Simulation summary

boron-doped Ga0.75Sc0.25N, rocksalt phase, doping level 4.17% of cation sites, stress-free, Ga34Sc12B2N48 SQS supercell, one configuration
functional: LDA
remark: the same calculation in r2SCAN+rVV10 missed its lab check
ΔE relative to wurtzite: 428.5 meV per formula unit

layered hexagonal (held flat) AlN with Be on 12.5% of the cation sites and compensating vacancies on 4.17% of the N sites, stress-free, one quasi-random Al42Be6N46 cell
functional: LDA
remark: not checked against measurements
ΔE relative to wurtzite: 171.3 meV per formula unit

layered hexagonal GaN alloyed with Er (8.33% of the cation sublattice), flat layers imposed, stress-free, Ga44Er4N48 SQS supercell, one configuration
functional: HSE06 on r2SCAN+rVV10 geometries
remark: not checked against measurements
ΔE relative to wurtzite: 419.8 meV per formula unit

rock salt Al0.75Sc0.25N with Ca on 4.17% of the cation sites and Zr on 4.17% of the cation sites, stress-free, one quasi-random Al32Sc12Zr2Ca2N48 cell
functional: HSE06 on r2SCAN+rVV10 geometries
remark: the same calculation in r2SCAN+rVV10 missed its lab check
ΔE relative to wurtzite: 154.4 meV per formula unit

NaCl-type GaN with 8.33% Mg and 8.33% Ti substitution on the cation sublattice, stress-free, Ga40Mg4Ti4N48 SQS supercell, one configuration
functional: GGA-PBEsol
remark: the same calculation in r2SCAN+rVV10 missed its lab check
ΔE relative to wurtzite: 613.4 meV per formula unit

vacancy-compensated Hf-doped GaN in the layered hexagonal phase, kept flat, with 12.5% Hf and 4.17% vacancies per cation site, stress-free, Ga40Hf6N48 SQS supercell, one configuration
functional: HSE06 on r2SCAN+rVV10 geometries
remark: not checked against measurements
ΔE relative to wurtzite: 306.7 meV per formula unit

layered hexagonal AlN co-doped with 12.5 cat% Zn and 12.5 cat% Zr, held flat, stress-free, Al36Zn6Zr6N48 SQS supercell, one configuration
functional: r²SCAN
remark: not checked against measurements
ΔE relative to wurtzite: 178.7 meV per formula unit

zinc blende ZnO with Cd on 41.7% of the cation sites, stress-free, one quasi-random Zn28Cd20O48 cell
functional: r2SCAN+rVV10
remark: not checked against measurements
ΔE relative to wurtzite: 13.3 meV per formula unit

zb-Al0.67Sc0.33N supercell whose cation sublattice is 8.33% magnesium and whose anion sublattice is 8.33% oxygen, stress-free, Al28Sc16Mg4N44O4 SQS supercell, one configuration
functional: GGA-PBEsol
remark: not checked against measurements
ΔE relative to wurtzite: 113.2 meV per formula unit

zinc blende AlN with Mg on 25% of the cation sites and Ta on 12.5% of the cation sites, stress-free, one quasi-random Al30Mg12Ta6N48 cell
functional: GGA-PBEsol
remark: not checked against measurements
ΔE relative to wurtzite: 84.7 meV per formula unit

zinc blende GaN with Ca on 16.7% of the cation sites and Ge on 16.7% of the cation sites, stress-free, one quasi-random Ga32Ca8Ge8N48 cell
functional: GGA-PBEsol
remark: not checked against measurements
ΔE relative to wurtzite: 27.2 meV per formula unit

Lu-doped zinc-blende Al0.75Sc0.25N (8.33% of cations replaced), stress-free, Al32Sc12Lu4N48 SQS supercell, one configuration
functional: HSE06 on r2SCAN+rVV10 geometries
remark: not checked against measurements
ΔE relative to wurtzite: 122.5 meV per formula unit

ytterbium-doped GaN, rocksalt phase, doping level 4.17% of cation sites, stress-free, Ga46Yb2N48 SQS supercell, one configuration
functional: GGA-PBEsol
remark: the same calculation in r2SCAN+rVV10 missed its lab check
ΔE relative to wurtzite: 784.8 meV per formula unit

La-doped zinc-blende AlN (8.33% of cations replaced), stress-free, Al44La4N48 SQS supercell, one configuration
functional: GGA-PBEsol
remark: not checked against measurements
ΔE relative to wurtzite: 87.9 meV per formula unit

zb-AlN supercell whose cation sublattice is 8.33% calcium and whose anion sublattice is 8.33% oxygen, stress-free, Al44Ca4N44O4 SQS supercell, one configuration
functional: r2SCAN+rVV10
remark: not checked against measurements
ΔE relative to wurtzite: 47.1 meV per formula unit

layered hexagonal (held flat) GaN with Zr on 18.8% of the cation sites and compensating vacancies on 6.25% of the cation sites, stress-free, one quasi-random Ga36Zr9N48 cell
functional: r2SCAN+rVV10
remark: not checked against measurements
ΔE relative to wurtzite: 277.5 meV per formula unit

Lu-doped zinc-blende GaN (4.17% of cations replaced), stress-free, Ga46Lu2N48 SQS supercell, one configuration
functional: GGA-PBEsol
remark: not checked against measurements
ΔE relative to wurtzite: 16.2 meV per formula unit

layered hexagonal (held flat) ZnO with uncompensated vacancies on 2.08% of the O sites, unstrained Zn48O47 supercell
functional: LDA
remark: not checked against measurements
ΔE relative to wurtzite: 126.6 meV per formula unit

layered hexagonal ZnO alloyed with Sr (16.7% of the cation sublattice), flat layers imposed, stress-free, Zn40Sr8O48 SQS supercell, one configuration
functional: LDA
remark: not checked against measurements
ΔE relative to wurtzite: 137.1 meV per formula unit

vacancy-compensated Ti-doped Al0.75Sc0.25N in the layered hexagonal phase, kept flat, with 12.5% Ti and 4.17% vacancies per cation site, stress-free, Al28Sc12Ti6N48 SQS supercell, one configuration
functional: r2SCAN+rVV10
remark: not checked against measurements
ΔE relative to wurtzite: 29.1 meV per formula unit

layered hexagonal (held flat) Ga0.75Sc0.25N with B on 16.7% of the cation sites, stress-free, one quasi-random Ga28Sc12B8N48 cell
functional: LDA
remark: not checked against measurements
ΔE relative to wurtzite: 239.2 meV per formula unit

zinc blende Ga0.75Sc0.25N with Lu on 2.08% of the cation sites, stress-free, one quasi-random Ga35Sc12LuN48 cell
functional: HSE06 on r2SCAN+rVV10 geometries
remark: not checked against measurements
ΔE relative to wurtzite: 62.0 meV per formula unit

layered hexagonal ZnO alloyed with Mg (58.3% of the cation sublattice), flat layers imposed, stress-free, Mg28Zn20O48 SQS supercell, one configuration
functional: r2SCAN+rVV10
remark: not checked against measurements
ΔE relative to wurtzite: -13.1 meV per formula unit

layered hexagonal polymorph of AlN (kept unbuckled) with scandium on 50% of all metal sites and every other basal plane left dopant-free, unstrained Al24Sc24N48 supercell
functional: HSE06 on r2SCAN+rVV10 geometries
remark: not checked against measurements
ΔE relative to wurtzite: 60.8 meV per formula unit

zinc blende GaN with Sc on 50% of the cation sites, stress-free, one quasi-random Ga24Sc24N48 cell
functional: GGA-PBEsol
remark: not checked against measurements
ΔE relative to wurtzite: 92.6 meV per formula unit

Ge-substituted Al0.75Sc0.25N in the rocksalt structure (cation-site occupancy: 6.25% Ge, 2.08% compensating vacancies), stress-free, Al32Sc12Ge3N48 SQS supercell, one configuration
functional: r2SCAN+rVV10
remark: this method missed its lab check
ΔE relative to wurtzite: 178.0 meV per formula unit

gallium-doped Al0.75Sc0.25N, rocksalt phase, doping level 8.33% of cation sites, stress-free, Al32Sc12Ga4N48 SQS supercell, one configuration
functional: GGA-PBEsol
remark: the same calculation in r2SCAN+rVV10 missed its lab check
ΔE relative to wurtzite: 123.4 meV per formula unit

layered hexagonal (held flat) Al0.75Sc0.25N with O on 6.25% of the anion sites and compensating vacancies on 2.08% of the cation sites, stress-free, one quasi-random Al35Sc12N45O3 cell
functional: HSE06 on r2SCAN+rVV10 geometries
remark: not checked against measurements
ΔE relative to wurtzite: 120.0 meV per formula unit

layered hexagonal (held flat) GaN with Sc on 4.17% of the cation sites, stress-free, one quasi-random Ga46Sc2N48 cell
functional: GGA-PBEsol
remark: not checked against measurements
ΔE relative to wurtzite: 428.9 meV per formula unit

layered hexagonal Al0.83Sc0.17N alloyed with Lu (4.17% of the cation sublattice), flat layers imposed, stress-free, Al38Sc8Lu2N48 SQS supercell, one configuration
functional: LDA
remark: not checked against measurements
ΔE relative to wurtzite: 103.5 meV per formula unit

layered hexagonal (held flat) GaN with Mg on 4.17% of the cation sites and Zr on 4.17% of the cation sites, stress-free, one quasi-random Ga44Mg2Zr2N48 cell
functional: r2SCAN+rVV10
remark: not checked against measurements
ΔE relative to wurtzite: 414.6 meV per formula unit

zinc blende AlN with Zn on 8.33% of the cation sites and Hf on 8.33% of the cation sites, stress-free, one quasi-random Al40Zn4Hf4N48 cell
functional: LDA
remark: not checked against measurements
ΔE relative to wurtzite: 34.6 meV per formula unit